{"compound": "cyclo[C(CH2CH3)CH2CH2CH2CHCH]* → cyclo[C(CH2CH3)CH2CH2CHCHCH]* + H* on Ru(10-11)", "method": "rev-vdW-DF2", "remark": "this method missed its lab check", "E_a from the adsorbed reactant [eV]": 0.09}
{"compound": "Mo(CH3)Cl2* → MoCl2* + CH3* on Mo(110)", "method": "rev-vdW-DF2", "remark": "this method missed its lab check", "E_a from the adsorbed reactant [eV]": 0.03}
{"compound": "the reaction SiHCl3* → SiHCl2* + Cl* on Rh(211)", "method": "optB88-vdW//rev-vdW-DF2", "remark": "the same calculation in rev-vdW-DF2 missed its lab check; it probably has a faster way to split; the saddle is mainly another motion than the bond's breaking; further bonds break past the saddle", "E_a from the adsorbed reactant [eV]": 0.12, "saddle-point energy with respect to the gaseous reactant [eV]": -0.84}